In experiments on the (110) surface of ZnSe (F-43m), the surface energy is 0.6 J/m² ((110) face, fracture energy, fracture experiments). According to r2SCAN+rVV10, zinc-blende ZnSe(110) [F-43m, cubic] has a surface energy γ of 0.6 J m-2. According to r2SCAN+rVV10, monoclinic zirconium chloride(100) [P2/c, monoclinic] has a surface energy γ of 0.1 J m-2. According to r²SCAN, monoclinic YZr4N4(101) [C2/m, monoclinic] has a surface energy γ of 1.5 J m-2. At the r²SCAN level, orthorhombic Ti3Se4(201) [Cmm2, orthorhombic] shows a surface energy γ of 0.4 J m-2. According to r²SCAN, tetragonal Fe3Ni4Al(112) [I4/mmm, tetragonal] has a surface energy γ of 2.3 J m-2. According to r²SCAN, orthorhombic iron diantimonide(110) [Pnnm, orthorhombic] has a surface energy γ of 0.8 J m-2. According to r2SCAN+rVV10, monoclinic BaSn3S4(100) [P2_1/m, monoclinic] has a surface energy γ of 0.4 J m-2. At the r2SCAN+rVV10 level, orthorhombic Sb6O13(101) [Imm2, orthorhombic] (remark: may be polar) shows a surface energy γ of 0.8 J m-2. According to r²SCAN, orthorhombic AgAlTeSe(110) [I2_12_12_1, orthorhombic] has a surface energy γ of 0.3 J m-2. According to r²SCAN, orthorhombic Zr3Co(041) [Cmcm, orthorhombic] has a surface energy γ of 1.7 J m-2. According to r²SCAN, orthorhombic BaAg2SiS4(010) [I222, orthorhombic] has a surface energy γ of 0.3 J m-2. At the r2SCAN+rVV10 level, tetragonal In2AsP(111) [P-4m2, tetragonal] shows a surface energy γ of 0.9 J m-2. According to r²SCAN, triclinic MnGa2(1-10) [P-1, triclinic] has a surface energy γ of 0.9 J m-2. According to r²SCAN, L12 Fe3Ni(110) has a surface energy γ of 2.4 J m-2. According to r²SCAN, the (111) surface of SrRh2 [Fd-3m] has a surface energy γ of 1.2 J m-2. According to r²SCAN, the (20-21) surface of ThFe4B [P6/mmm] has a surface energy γ of 2.2 J m-2.